{"formula": "LaCo2SnSi", "sg": "I4mm", "xc": "r²SCAN+rVV10", "V/N [Å³ per atom]": 18}